When an O atom (bonded to 2 Ga and 1 Zn; 3.02 Å from the defect) at an O vacancy holding one H (charge +1; as H on metal; the missing O was bonded to 2 In and 2 Ga; nearest metals Ga at 1.8 Å, In at 2.1 Å, Ga at 2.3 Å, In at 2.5 Å and In at 3.6 Å) in non-crystalline InGaZnO₄ formed by cooling at 270 kelvin per picosecond is calculated with r2SCAN (remark: not checked against measurements; a learned potential made the glass; without the cell's charged background, about 0.2 eV higher per unit of positive charge; with the core hole its sign may differ), the initial-state O 1s core-level binding energy shift relative to the O average in the defect-free film is 0.64 eV and the ΔEB(O 1s, initial state) with respect to the same site in the defect-free cell is 0.07 eV.
When an O atom (bonded to 2 In and 2 Ga; 3.01 Å from the defect) at an O vacancy (charge 0; the missing O was bonded to 2 In and 2 Zn; nearest metals In at 1.3 Å, In at 1.8 Å, Zn at 2.3 Å, Zn at 2.7 Å and Ga at 3.5 Å) in amorphous mixed oxide of indium, gallium and zinc in the atomic proportions 2:1:1 is calculated with r2SCAN (remark: not checked against measurements; a learned potential made the glass; includes a lasting rearrangement of the glass; with the core hole its sign may differ), the initial-state O 1s core-level binding energy shift relative to the O average in the defect-free film is -0.33 eV and the ΔEB(O 1s, initial state) with respect to the same site in the defect-free cell is -0.18 eV.